Calculated properties

- Hf8Zr7ReO32 (P1): r2SCAN meta-GGA theoretical density 8.46 g/cm^3, E_hull (compound itself excluded from the hull) 50 meV per atom, atomisation energy per atom 7.53 eV per atom
- Bi3HfGe6O18 (P1): r2SCAN meta-GGA theoretical density 6.03 g/cm^3, E_hull (compound itself excluded from the hull) 124 meV per atom, atomisation energy per atom 4.92 eV per atom
- PdAg₂Au₂ (C2/m, No. 12): r2SCAN meta-GGA theoretical density 14.14 g/cm^3, E_hull (compound itself excluded from the hull) 2 meV per atom, atomisation energy per atom 3.45 eV per atom, density of states at the Fermi level 0.27 per eV per atom
- LaYBi (I4/mmm, No. 139): r2SCAN meta-GGA theoretical density 7.33 g/cm^3, E_hull (compound itself excluded from the hull) 21 meV per atom, atomisation energy per atom 4.30 eV per atom, density of states at the Fermi level 0.63 per eV per atom
- CdBeGe2N4 (I-4): r2SCAN meta-GGA theoretical density 6.03 g/cm^3, E_hull (compound itself excluded from the hull) 133 meV per atom, atomisation energy per atom 4.27 eV per atom
- Sr (Pm-3m), no spin: r2SCAN+rVV10 theoretical density 2.55 g/cm^3, atomisation energy per atom 1.90 eV per atom, density of states at the Fermi level 1.50 per eV per atom; vs experiment: Sr (Fm-3m): density 2.54 g/cm³ (at STP), cohesive energy 165 kJ/mol, or 1.71 eV per atom (sublimation enthalpy)
- TiTa3Co2 (Fmm2): r2SCAN meta-GGA theoretical density 13.00 g/cm^3, E_hull (compound itself excluded from the hull) 59 meV per atom, atomisation energy per atom 6.50 eV per atom, density of states at the Fermi level 0.82 per eV per atom
- Zr₃Pd (Cmcm, No. 63): r2SCAN meta-GGA theoretical density 7.45 g/cm^3, E_hull (compound itself excluded from the hull) 25 meV per atom, atomisation energy per atom 5.64 eV per atom, density of states at the Fermi level 1.04 per eV per atom